DFT results

KYHgTe3 in Cmcm, gap: own, wavelength: 2000, thickness: 500 | r2SCAN+rVV10 with independent particles and r2SCAN+rVV10's gap, at 2000 nm | n at 2000 nm (for ħω < direct Eg) 2.90 | birefringence Δn at 2000 nm for a photon energy below the direct gap 0.229